Task: estimate the DFT-r2SCAN result for Ru2TmGe2 (I4/mmm, #139).
Answer: free-carrier plasma frequency 4.35 eV, v$_F$,rms 5.52 ×10⁵ m/s, electrical resistivity times electron MFP 15.0 ×10⁻¹⁶ Ω m², lowest plasma frequency ω$_p$ 3.82 eV, maximum plasma energy ħω_p 5.25 eV and ρ × λ (best axis) 10.6 ×10⁻¹⁶ Ω m²

Task: estimate the r2SCAN+rVV10 shifted to the HSE06 gap result for TlCdSbCl6 (P312).
Answer: threshold energy for direct absorption of 1 per micrometer 3.93 eV, computed excess of the optical onset over the energy gap 0.18 eV, threshold energy for direct absorption of 10 per micrometer 4.05 eV, absorption coefficient at 589 nm from direct transitions 0.00 per μm and theoretical maximum power conversion efficiency of a 0.5 μm thick solar cell from direct absorption 0.1 %